Computed values

4H-silicon carbide [P63mc, hexagonal], chlorine substituting for carbon next to arsenic substituting for silicon, 4H polytype, charge -1, spin 1/2, on the hexagonal site of C and the hexagonal site of Si, about C1 symmetry, nucleus: C with 4 Si at 1.84 to 1.89 Å, 1.84 Å from the atom with the most spin by HSE06 -> A_iso(¹³C) 28.0 MHz, ¹³C anisotropic hyperfine parameter b (A∥ = a + 2b) 2.42 MHz, net unpaired spin inside the atomic Voronoi polyhedron 0.033 electrons, spin-up minus spin-down s occupation in the atom's PAW sphere 0.004 electrons, spin-up minus spin-down p occupation in the atom's PAW sphere 0.008 electrons
HfO2 in the tetragonal P42/nmc phase with 6.25% aluminum and 3.12% molybdenum substitution on the cation sublattice, stress-free, one quasi-random Hf29Al2MoO64 cell by HSE06 on r2SCAN+rVV10 geometries (remark: not checked against measurements; the tetragonal cell is distorted, and is tetragonal only on average) -> theoretical energy gap (counting any defect levels) 3.64 eV
hydrogen-containing amorphous carbon (36 at.% H, cell formula C96H54), reaction C-C + HBr → C-Br + H-C of one molecule with one C-C bond, at one 1.58 Å bond picked for a low transition state, with the attacked C bonded to 1 H and 2 C, and the leaving C to 4 C at angles of 91°, 113° and 133° to the bond by r2SCAN+rVV10 (remark: the glass is a bond-switching model) -> ZPVE contribution to the reactant-complex energy (w.r.t. the infinitely separated molecule and glass) 0.04 eV
prereaction complex for the ligand exchange Si(CH3)(OCH3)3(g) + Al(CH3)3(g) → Si(CH3)2(OCH3)2(g) + Al(CH3O)(CH3)2(g), singlet by ωB97M-V//ωB97X-D3(BJ) (remark: not checked against measurements) -> enthalpy at 298 K with respect to the infinitely separated reactants -82.8 kJ mol⁻¹
m-zirconium dioxide, carbon substituting for oxygen, on the O site with 3 Zr neighbours at a mean 2.09 Å, net spin 1 μB at charge +3 and 2 μB at charge +2 by DD-r2SCAN (remark: it has rearranged away from the named sites; one charge is never the lowest (negative U); the spin is unsure; such values missed their lab check) -> E_abs for electron photoemission to the conduction band from q = +2 (vertical) 4.78 eV
amorphous InGaZnO4 (cooled at 3 K/ps), Ga atom (neighbours O at 1.81, 1.84, 1.85 and 1.91 Å; nearest metal In at 3.10 Å; 2.43 Å from the defect) at interstitial H (charge +1; as a hydroxyl; nearest metals Ga at 2.4 Å, Zn at 2.5 Å, In at 2.9 Å, Zn at 3.0 Å and Ga at 3.3 Å) by LAK on r2SCAN geometries (remark: such values missed their lab check; a learned potential made the glass; the sign means little, as η is near 1) -> C_Q (e²qQ/h) of ⁷¹Ga -16.2 MHz, EFG asymmetry parameter η 0.93
the reaction Ta(NH)I3* → TaNI3* + H* on N-terminated ε-TaN(10-11) by rev-vdW-DF2 (remark: further bonds break past the saddle) -> ZPVE correction to the forward barrier height -0.14 eV
GaMe3 adsorbed on hydroxylated MgO(111), with 13.1 bridging OH per nm², coverage 1.09 per nm², intact by r2SCAN+rVV10 (remark: not checked against measurements) -> adsorption energy (negative if bound) -1.09 eV
zinc-blende aluminum arsenide [F-43m, cubic], missing arsenic atom next to beryllium substituting for aluminum, in its lowest form at each charge by r2SCAN (remark: not checked against measurements) -> acceptor ionization energy (-/0) 1.50 eV, d(ET − EV)/dp, 0/-1 level -23 meV/GPa, pressure coefficient of the energy separation from the (0/-1) level up to the CBM 3 meV/GPa
the reaction CH2CHCHC* → CHCHCHC* + H* on Si-terminated HfSi(210) (axes b < c < a) by rev-vdW-DF2 (remark: this method missed its lab check) -> transition-state energy relative to the adsorbed reactant 1.00 eV
H adatom on Rh(111) with a preadsorbed methylcyclopentadienyl coverage of 2.5 nm⁻², 1.57 nm² cell by optB88-vdW//rev-vdW-DF2 (remark: the same calculation in rev-vdW-DF2 missed its lab check on clean surfaces) -> formation energy w.r.t. H2 gas -0.35 eV
In-Ga-Zn oxide (amorphous, 2:3:1 metal atomic ratio), Ga atom (with a share of the trapped electrons; neighbours O at 1.91, 1.92 and 1.93 Å; nearest metal Ga at 2.47 Å; 2.02 Å from the defect) at an O vacancy (charge 0; the missing O was bonded to 2 Ga and 1 Zn; nearest metals Ga at 0.9 Å, Ga at 2.0 Å, Zn at 2.2 Å, Zn at 2.9 Å and Ga at 3.2 Å) by r2SCAN (remark: such values missed their lab check; a learned potential made the glass; includes a lasting rearrangement of the glass; the sign means little, as η is near 1) -> C_Q (e²qQ/h) of ⁷¹Ga 21.8 MHz, EFG asymmetry parameter η 0.94
Si₂Ge≡Si• centre near the interface of SiO2 on Si0.5Ge0.5(001) pseudomorphically strained to Si, 0.8 Å into the Si0.5Ge0.5 from interface 2, total charge 0, reaction: Si• + HCl → Si-Cl + H by HSE06 (remark: one path at one site in one model; a route with other bond changes is lower; the released atom ends up bonded, not free; not checked against measurements) -> ETS relative to neutral DB + HCl(g) 1.84 eV
A-lanthana, tin substituting for lanthanum, net spin 1 μB at charge -2 and 0 μB at charge -3 by HSE06 (remark: one charge is never the lowest (negative U); the same atoms are lower as another defect; such energies were too low in their lab check) -> E_abs for electron photoemission to the conduction band from q = -3 (vertical) 1.95 eV
Ti(N(CH3)2)4 adsorbed on Si-terminated C54-TiSi2(111) precovered with 3.9 N(CH3)2 per nm², 1.82 nm² cell by rev-vdW-DF2 (remark: this method missed its lab check on clean surfaces; the search may have missed a lower arrangement of the layer) -> adsorption energy E_ads (negative = bound) -0.59 eV
corundum (aluminum oxide), vanadium diffusing interstitially, path: the lowest for long-range travel along one line, charge +2 by r2SCAN (remark: a rival form or path lies close; the supercell may bias an open shell's anisotropy; not checked against measurements) -> migration barrier at a hydrostatic volumetric strain of -1.5% 3.625 eV, migration barrier at a hydrostatic volumetric strain of +1.5% 3.274 eV, migration energy at -2% biaxial strain in the (001) plane 3.654 eV, migration energy at +2% biaxial strain in the (001) plane 3.159 eV, migration energy at -1% strain under uniaxial stress along [100], most favorable orientation 3.467 eV, migration energy at +1% strain under uniaxial stress along [100], most favorable orientation 3.387 eV
a-In-Ga-O (cation ratio In:Ga = 2:1), O atom (bonded to 1 In and 2 Ga; 2.59 Å from the defect) at an O vacancy with one H 2.8 Å away (charge -1; as H on metal; the missing O was bonded to 2 In and 2 Ga; the metals nearest to the vacant site are In at 1.8 Å, Ga at 1.9 Å, In at 2.2 Å, Ga at 2.5 Å and Ga at 3.6 Å) by r2SCAN (remark: such values missed their lab check; a learned potential made the glass; metals trap two of the electrons, and in HSE06 such forms are almost never as stable as charge +1; includes a lasting rearrangement of the glass) -> ¹⁷O quadrupole coupling C_Q (eQV_zz/h) 4.56 MHz, EFG asymmetry parameter η 0.33
Al7BN8 [Cm, monoclinic], manganese substituting for boron, an ordered alloy by DD-RSH-CAM (remark: a charge may not be stable; a further charge may be stable; this method missed its lab check) -> q_max (stable charge states) 2 e
α-cristobalite SiO2(101) at a hydroxyl coverage of 4.9 nm⁻² (one OH per silanol Si), reaction O-AlMe(OiPr)* + H2 → O-AlH(OiPr)* + CH4 (co-reactant's ligand exchange; following O-H* + AlMe2(OiPr) → O-AlMe(OiPr)* + CH4; the grafted Al is bonded to one O and one OH of the surface), 1.63 nm² cell by r2SCAN+rVV10 (remark: this method missed its lab check on barriers) -> forward barrier from the adsorbed state 1.86 eV, E(TS) − E(separated reactants) 1.79 eV, Ea,rev (from adsorbed products) 2.15 eV, overall energy barrier including desorption (largest rise from any state to a subsequent one) 1.86 eV
Zn2SnO4 (P4122) with Mo at 3.1×10²¹ cm⁻³ on 12.5% of Zn sites, periodic array of neutral dopants, site beside 6 O, at the undoped r2SCAN lattice, no spin-orbit coupling by HSE06 on r2SCAN geometries (remark: not checked against measurements; the Fermi level is uncertain) -> εF − εc 1.902 eV
beta-gallium(III) oxide, lithium substituting for gallium next to hafnium substituting for gallium, charge +1, spin 1, on the Ga site with 4 O at a mean 1.84 Å and the Ga site with 6 O at a mean 2.00 Å, about C1 symmetry, nucleus: Ga with 6 O at 1.93 to 2.06 Å, 2.01 Å from the atom with the most spin by r2SCAN on HSE06 geometries -> ⁶⁹Ga quadrupole coupling constant 11.3 MHz, net unpaired spin inside the atomic Voronoi polyhedron -0.008 electrons
gas-phase dissociative ionization e⁻ + Cr(CO)4(CNMe) → Cr(CO)4 + CNMe⁺ + 2 e⁻, CNMe: methyl isocyanide by ωB97M-V//ωB97X-D3(BJ) -> thermochemical reaction threshold ΔE(0 K) 13.16 eV
In-Ga-Zn oxide (amorphous, 1:2:1 metal atomic ratio), Ga atom (bonded to 4 O; 3.75 Å from the defect) at interstitial H (charge -1; as a hydroxyl; nearest metals Zn at 2.3 Å, Zn at 2.4 Å, Zn at 2.6 Å, Ga at 2.8 Å and Ga at 3.5 Å) by r2SCAN (remark: such values missed their lab check; a learned potential made the glass; metals trap two of the electrons, and in HSE06 such forms are almost never as stable as charge +1; includes a lasting rearrangement of the glass) -> C_Q (e²qQ/h) of ⁷¹Ga 15.5 MHz, EFG asymmetry parameter η 0.50
In2O3 (Ia-3) doped with hydrogen to 4.8×10²⁰ cm⁻³ (1.04% of the oxygen sites), periodic array of neutral dopants, at the undoped r2SCAN lattice, no spin-orbit coupling by TASK on r2SCAN geometries (remark: not checked against measurements) -> Fermi energy above the conduction band edge for jellium doping of the pure host to the same electron density 0.761 eV
wurtzite AlN [P63mc], K on Al's site, charge -1, spin 1/2, about Cs symmetry, nucleus: Al with 4 N at 1.88 to 1.91 Å, 3.19 Å from the atom with the most spin by r2SCAN on HSE06 geometries (remark: the isotropic part lacks core polarization) -> isotropic ²⁷Al HFCC 1.05 MHz, ²⁷Al dipolar hyperfine coupling b (A∥ = a_iso + 2b) 0.71 MHz
the gas-phase protolysis GeH(OH)3 + H2O → Ge(OH)4 + H2 by transition-state theory with Eckart tunneling on PW6B95-D3(BJ)//ωB97X-D3(BJ) (remark: the same calculation in ωB97M-V missed its lab check on rates) -> log10 k at 100 °C (high-pressure limit, k in cm³ molecule⁻¹ s⁻¹) -35.2, log10 k at 200 °C (high-pressure limit, k in cm³ molecule⁻¹ s⁻¹) -31.0, log10 k at 300 °C (high-pressure limit, k in cm³ molecule⁻¹ s⁻¹) -28.1, log10 k at 400 °C (high-pressure limit, k in cm³ molecule⁻¹ s⁻¹) -26.0
(0001)-oriented wurtzite AlN between short-circuited titanium-terminated TiN(111) electrodes, 8 cation planes thick, rock-salt TiN strained to fit the film, abrupt single-domain model, with 1/3 N added for each outermost cation at its top interface, polarized toward the top interface, planes counted from the interface that the polarization points away from by r2SCAN+rVV10 (remark: not checked against measurements) -> mean cation Bader charge q_Bader in cation plane 1 2.39 e, mean cation Bader charge q_Bader in cation plane 2 2.40 e, mean cation Bader charge q_Bader in cation plane 3 2.40 e, mean cation Bader charge q_Bader in cation plane 4 2.40 e, mean cation Bader charge q_Bader in cation plane 5 2.40 e, mean cation Bader charge q_Bader in cation plane 6 2.40 e
reaction of adsorbed AlH2 with adsorbed CuCl to form adsorbed AlH2Cl and an adsorbed copper atom on Al/Cu-terminated η2-CuAl(001), with cell axes ordered b < c < a by rev-vdW-DF2 (remark: the saddle is only one stage's, and another may be higher; DFT didn't follow the whole path) -> d(Cu–Cl) at the transition state for the bond being cleaved 2.29 Å, length of the forming Al-Cl bond in the transition state 2.48 Å, ν‡ (magnitude of the imaginary frequency, fixed slab) 51 cm⁻¹, total net Bader charge of the adsorbed species in the TS geometry -1.04 e, ZPVE correction to the forward barrier height 0.00 eV
diamond cubic Si [Fd-3m], Bi on Si's site next to interstitial Si, in its lowest form at each charge by r2SCAN -> lowest eigenvalue of the elastic dipole tensor in charge state -1, with the Fermi level at the VBM (positive for lattice expansion) 6.5 eV, intermediate principal double-force moment of the defect (elastic dipole, positive = expansive), charge -1, Fermi level at the top of the valence band 7.0 eV, largest principal value of the elastic dipole tensor in charge state -1 with the Fermi level at the VBM (positive for lattice expansion) 31.8 eV
wurtzite AlN with Ca on 16.7% of the cation sites and Si on 16.7% of the cation sites, (0001) film at 0% biaxial strain, one quasi-random Al32Ca8Si8N48 cell, uniform polarization reversal through the layered hexagonal structure by LDA (remark: the same calculation in r2SCAN+rVV10 missed its lab check; real films switch at far lower fields) -> Ec (intrinsic, max. path slope, forward) 39.2 MV/cm, Ec,int from the path's maximum slope, backward direction 41.0 MV/cm
the gas-phase ligand exchange WO2Cl2 + AlH(CH3)2 → WH(O)2Cl + Al(CH3)2Cl by r2SCAN-D4//ωB97X-D3(BJ) (remark: not checked against measurements) -> H(products) − H(reactants) at 298 K -37.9 kJ mol⁻¹
ordered Mg0.75Cd0.25Te [P-43m, cubic], ruthenium substituting for magnesium, an ordered alloy by G0W0 from r2SCAN + r2SCAN+rVV10 relaxation energies (remark: spin-orbit coupling matters here, and is left out; less sure for a partly filled d or f shell; the host's gap may be too narrow; not converged with the cell's size; not checked against measurements) -> charge-state transition level (+/2+) referenced to the VBM 0.78 eV